DFT results

Within HSE06-D3(BJ)//r2SCAN+rVV10, the etch step *HfBr2 + HBr(g) → *HfBr2-Br + H (on 1 O), where Br is shared with Hf (HBr splitting its H-Br bond; once the site has reacted with 2 HBr) on clean m-HfO₂(001) (1.06 nm² surface cell) (remark: not checked against measurements; the surface is metastable, as it has a lower form) is found to have a reaction barrier with respect to the adsorbed reactant of 0.04 eV, a transition-state energy relative to the separated reactants of -0.35 eV and an overall barrier (largest rise from any state to a later one) of 0.04 eV. The band of the C-O stretch of CO bonded to Ni and Ru (2 modes per cell) at the reacting site after the step Ni(CO)4 → Ni(CO)3* + CO* on clean Ru(0001) (cell area 1.0 nm²) was studied in rev-vdW-DF2 (remark: not checked against measurements; the product may have lower forms), where its infrared intensity per cell for polarization perpendicular to the surface equals 110 km/mol. Within HSE, the Cu–Ga complex (Cuᵢ–Ga_Si) in alpha-quartz silica (charge -1, spin 1/2, about C1 symmetry, nucleus: Cu with 2 O at 1.96 to 2.29 Å and 1 Si at 2.34 Å, part of the defect and with the most spin) (remark: transition-metal guests' couplings missed their lab check; this charge is never the stable one) is found to have an isotropic hyperfine coupling constant a_iso for ⁶³Cu of 3138 MHz and an anisotropic part (A∥ − A_iso)/2 of the ⁶³Cu hyperfine interaction of 42.0 MHz. The etch step (*GeH)(*Si)2Si(OH) + H2O(g) → (*Si)2Si(OH)2 + *GeH2 (H2O breaking the Si-Ge dimer bond) on dimerized Si₀.₅Ge₀.₅(100)-(2×1) with all dimer atoms singly capped by hydrogen (reacting Si initially bonded to O (1.66 Å), Si (2.35 Å), Si (2.36 Å) and Ge (2.47 Å), breaking the 2.47 Å bond, cell area 1.22 nm²) was studied in HSE06-D3(BJ)//r2SCAN+rVV10 (remark: not checked against measurements; one random arrangement of the alloy), where its reactant adsorption energy (negative if bound) equals -0.48 eV. An O atom (neighbours Ga at 1.80 Å (which has 4 O), Zn at 1.87 Å (4 O), Zn at 1.99 Å (3 O)) in amorphous In-Ga-Zn oxide (In:Ga:Zn = 1:3:2) (defect-free, quenched sample 8, 1 eV broadening, energy scale calibrated to ZnO's measured peak) was studied in r2SCAN with a full core hole (remark: not checked against measurements; a learned potential made the glass), where its O K-edge XAS peak cross-section (1st of 3 peaks) equals 1.08 Mb, its cross section at the 2nd of 3 maxima in the O K-edge NEXAFS equals 1.00 Mb and its O K-edge XANES peak cross-section (peak 3 of 3) equals 0.48 Mb. A Mo atom (bonded to 2 O and 2 Cl, and to 2 N of the surface) of intact adsorbed MoO2Cl2 on (10-10) surface of GaN with one NH₂ group bound to each outermost gallium atom and one hydrogen atom to each outermost nitrogen atom (1.01 nm⁻² coverage) was studied in r2SCAN+rVV10, where its smallest bond length d(Mo–O) equals 1.68 Å, its longest Mo–O bond length equals 1.72 Å, its smallest bond length d(Mo–Cl) equals 2.32 Å, its longest Mo–Cl bond length equals 2.56 Å, its shortest Mo–N bond length to the surface equals 2.22 Å and its longest Mo–N(surf) bond length equals 2.40 Å. Within r2SCAN on HSE06 geometries, Ru on Ti's site in rutile TiO2 (space group P42/mnm) (charge +1, spin 3/2, about D2h symmetry, nucleus: O with 1 Ru at 1.93 Å and 2 Ti at 2.00 to 2.02 Å, 1.93 Å from the atom with the most spin, mean of 4 alike) is found to have a ¹⁷O nuclear quadrupole coupling e²Qq/h of -3.30 MHz and a spin density integrated over the atom's Voronoi cell of 0.163 electrons. Within GGA-PBEsol, the band of the rock of CH3 bonded to N (mixed with the N-C stretch of CH2 bonded to C and N; N-C stretch of CH3 bonded to N; the 2nd highest in wavenumber of 3 such; 6 modes per cell) at the reacting site after the step Hf(NEtMe)4 → Hf(NEtMe)3* + NEtMe* on bare beta-Si₃N₄ (0001) (cell area 1.5 nm²) (remark: not checked against measurements; the product may have lower forms; rough, from few k-points) is found to have an in-plane IR intensity per cell (x + y) of 180 km/mol. Within HSE06 on r2SCAN geometries, a Ga atom (bonded to 4 O; 2.96 Å from the defect) at interstitial H (charge -1; as H on metal; nearest metals Zn at 1.6 Å, Ga at 2.6 Å, Zn at 2.7 Å, Zn at 3.0 Å and Ga at 3.0 Å) in amorphous ternary oxide containing gallium and zinc in a mole ratio of 1 to 5 (remark: such values missed their lab check; a learned potential made the glass; usually not the lowest form at this charge; includes a lasting rearrangement of the glass; the sign means little, as η is near 1) is found to have a quadrupole interaction constant C_Q of the ⁷¹Ga nucleus of 11.9 MHz. A C atom (in C9H21O3Ti; bonded to 3 H and C; one of 6 alike) of the adsorbed product of the step N-H* + Ti(OiPr)4 → N-Ti(OiPr)3* + iPrOH on TiN(111) with a complete NH monolayer at the would-be N positions (1.08 nm⁻² coverage) was studied in r2SCAN ΔSCF on r2SCAN+rVV10 geometries (remark: not checked against measurements; an idealized termination; the product may have lower forms; the hole is probably overscreened in this small cell), where its core-level C 1s binding-energy shift (relative to C bonded to 3 H and C in gaseous Ti(OiPr)4, after adding the adsorbate-free surface's work function) equals -1.41 eV and its final-state (screening) part of the C 1s shift (relative to C bonded to 3 H and C in gaseous Ti(OiPr)4, after adding the adsorbate-free surface's work function) equals -1.26 eV. Within RPBE on rescaled r2SCAN geometries, the W-O pair (W on Mo's site and interstitial O) in Mo (space group Im-3m) (108-site supercell, 1.94 Å apart, sharing no host neighbours, O beside 4 Mo) (remark: not checked against measurements) is found to have a pair binding energy (positive when binding is favorable) of -0.172 eV. Within HSE, a substitutional Se impurity at the O site (Se_O) in monoclinic zirconia (O site type: 3 × Zr at mean 2.09 Å, spin polarization 0 μB at q = 0 and 1 μB at q = -1) (remark: the host also self-traps holes; such values missed their lab check) is found to have a FWHM at 0 K of the luminescence from hole capture by a centre of charge -1 of 0.51 eV. The reaction Si-H* + ZrI4 → Si-ZrI3* + HI (ligand exchange on a hydrogen-ended surface) on dimerized silicon (100)-(2×1) with one Si–H bond per dimer atom (1.18 nm² supercell) was studied in r2SCAN+rVV10, where its change in outward dipole moment per cell from the initial surface to the transition state equals -0.36 e Å, its Hirshfeld net atomic charge of the reacting silicon in the activated complex equals -0.09 e, its Hirshfeld net atomic charge of the reacting hydrogen in the activated complex equals -0.05 e, its Hirshfeld net atomic charge of the reacting zirconium in the activated complex equals 0.67 e, its Hirshfeld net atomic charge of the reacting iodine in the activated complex equals -0.05 e and its outward dipole moment change Δμ per cell after the reaction step, relative to the surface before it, excluding any gas-phase product equals -0.15 e Å. Within r2SCAN + T-matrix, Na in an interstitial position (Naᵢ) in zincblende indium phosphide (space group F-43m, No. 216) (q = +1) (remark: not checked against measurements; the defect's scattering is probably a little low; a charged defect's resonance can depend on the cell's size) is found to have a lowest resonant phonon-scattering frequency, sharp or broad, from the scattering phase shifts of 2.4 THz. orthorhombic antipolar HfO₂ (space group No. 61, Pbca) containing indium on 6.25% of its cation sites and charge-balancing oxygen vacancies on 1.56% of its O sites (+2% biaxial strain relative to the polar phase's (001) plane, lowest-energy orientation for this phase, one Hf₃₀In₂O₆₃ SQS cell) was studied in r2SCAN+rVV10, where its Q_Bader(In), mean equals 2.00 e, its Q_Bader(Hf), mean equals 2.73 e and its Q_Bader(O), mean equals -1.36 e. Within HSE06//r2SCAN+rVV10, the reaction OH(surface) + 1/2 Cl2(g) → Cl(surface) + 1/2 O2(g) + 1/2 H2(g) on rearranged form of hydroxylated hexagonal La2O3(0001), with OH, after replacing 2.5 OH per nm² by Cl (1.20 nm² cell) (remark: not checked against measurements; a rebuilt layer, which a real surface needn't reach) is found to have an avg. reaction energy, zero to current coverage of 0.50 eV. Within ωB97M-V//ωB97X-D3(BJ), an intermediate of the gas-phase ligand exchange MoCp2Cl2 + AlCl3 → MoCpCl3 + AlCpCl2 (in the singlet state, with the new bonds and those yet to be cleaved) (remark: not checked against measurements; spin-contaminated) is found to have a 298 K enthalpy referenced to the isolated reactants of 42.3 kJ mol⁻¹. Within RPBE, Th diffusion in bulk fcc Ir (remark: the same calculation in r2SCAN missed its lab check) is found to have a Q (formation + migration) of 2.86 eV. The Cl–Ca complex (Cl_O–Ca_Al) in sapphire (alumina) (charge +1, spin 1/2, about C1 symmetry, nucleus: O with 4 Al at 1.84 to 1.98 Å, 2.76 Å from the atom with the most spin) was studied in DD-PBE0 on HSE06 geometries, where its isotropic ¹⁷O hyperfine constant A_iso equals -4.26 MHz, its electron–nuclear dipolar coupling constant T for ¹⁷O (A∥ = A_iso + 2T) equals -3.98 MHz, its ¹⁷O nuclear quadrupole coupling e²Qq/h equals 2.27 MHz and its spin density integrated over the atom's Voronoi cell equals 0.021 electrons. an isolated slab with 6 metal-atom layers built from bulk P42/nmc ZrO₂ in the (101) orientation (indexed on a 3.6 × 3.6 × 5.2 Å cell, with 2 H2O taken up on each face, doped with 2 Y for Zr and 1 O vacancy per 45 Å² cell, dopants in the second cation layer) was studied in r2SCAN+rVV10 (remark: not checked against measurements; includes a lasting rearrangement of the host), where its mean change on doping in the bond vectors of cation layer 1, counted from the face near the dopants equals 0.68 Å, its mean change on doping in the bond vectors of cation layer 2, counted from the face near the dopants equals 0.41 Å, its mean change on doping in the bond vectors of cation layer 3, counted from the face near the dopants equals 0.10 Å, its mean change on doping in the bond vectors of cation layer 4, counted from the face near the dopants equals 0.04 Å, its mean change on doping in the bond vectors of cation layer 5, counted from the face near the dopants equals 0.02 Å and its mean change on doping in the bond vectors of cation layer 6, counted from the face near the dopants equals 0.01 Å. the reaction Rh(EtCp)(cod)* + O* → Rh(cyclo[C(CHCH3)CHCHCHCH])(cod)* + OH* on Rh(100) (cod: 1,5-cyclooctadiene) was studied in RPBE//rev-vdW-DF2 (remark: an adsorbed state has a lower form, perhaps behind a barrier), where its activation energy relative to the separately adsorbed reactants equals 0.87 eV. one V atom on free-standing monolayer 1H-MoTe2 with O in place of one Te of the upper face (where it lands from above, in a periodic sheet of 63 atoms) was studied in r2SCAN+rVV10, where its top filled electronic level, measured from the vacuum level on the side where the atom sits equals -4.19 eV and its LUMO energy referenced to vacuum at the atom-bearing face equals -3.86 eV. Within optB88-vdW//rev-vdW-DF2, CH₃NC(CH₃)NCH* → CH₂NC(CH₃)NCH* + H* on Al/Ru-terminated RuAl(110) (remark: the same calculation in rev-vdW-DF2 missed its lab check) is found to have an intrinsic activation energy of the surface step, from the adsorbed reactant of 0.80 eV.